compound  space group  system  functional  remark  result
Ca2GaAl2  C2/m  -  HSE03  -  density of states within about 0.2 eV of the Fermi level 0.370 states/eV per atom
Zn6InGa8  R-3  (0001) surface, 9.4 Å film  r²SCAN  -  density of states within about 0.2 eV of the Fermi level 0.371 states/eV per atom
trinickel phosphide  Cmcm  (001) surface, 9.9 Å film  r2SCAN+rVV10  -  density of states within about 0.2 eV of the Fermi level 0.577 states/eV per atom
Ti2GaC  R3m  (11-20) surface, 6.1 Å film  HSE06  -  density of states within about 0.2 eV of the Fermi level 0.597 states/eV per atom
BaTeSe  Imm2  -  HISS  -  density of states within about 0.2 eV of the Fermi level 0.184 states/eV per atom
NbIr  -  (101) film, about 9 Å thick, with V for the outermost Nb  PBEsol+SOC  -  density of states within about 0.2 eV of the Fermi level 1.156 states/eV per atom; largest spin moment on one atom 0.924 μB; largest orbital moment on one atom, in size 0.016 μB
Mg3HfNi4  P4/mmm  (110) surface, 6.5 Å film  PBEsol  doubtful  density of states within about 0.2 eV of the Fermi level 0.511 states/eV per atom
CaRhSi  P4/nmm  (101) surface, 14.0 Å film  HSE06  -  density of states within about 0.2 eV of the Fermi level 0.421 states/eV per atom
titanium aluminide  Pmma  -  r2SCAN+D3(BJ)-ATM  -  density of states within about 0.2 eV of the Fermi level 0.988 states/eV per atom
CaCo2As2  I4/mmm  (101) surface, 11.0 Å film  PBEsol  -  density of states within about 0.2 eV of the Fermi level 0.693 states/eV per atom; spin polarisation near the Fermi level 8.47 %; largest spin moment on one atom 0.199 μB
Ti5WCo4  P4/mmm  (110) surface, 8.5 Å film  r²SCAN  -  density of states within about 0.2 eV of the Fermi level 0.842 states/eV per atom
scandium monosilicide  Pnma  (001) surface, 7.9 Å film  HSE06  -  density of states within about 0.2 eV of the Fermi level 0.398 states/eV per atom
Sr2ScZrO6  P2_1/c  (010) surface, 8.7 Å film  r²SCAN  -  density of states within about 0.2 eV of the Fermi level 1.000 states/eV per atom
Ti2VMoC4  R3m  (11-20) surface, 6.0 Å film  HSE06  -  density of states within about 0.2 eV of the Fermi level 0.285 states/eV per atom
La2AgSn2  P4/mbm  (100) surface, 7.6 Å film  PBEsol  -  density of states within about 0.2 eV of the Fermi level 0.793 states/eV per atom
Fe7Ni2  -  (0001) film, about 7 Å thick ({111} on the underlying cubic axes)  PBEsol+SOC  -  density of states within about 0.2 eV of the Fermi level 1.345 states/eV per atom; largest spin moment on one atom 2.783 μB; largest orbital moment on one atom, in size 0.080 μB